Computed values

(112)-oriented tetragonal Al4CaW2 surface in I4/mmm, no. 139; DFT (r2SCAN); vacuum work function: 3.91 eV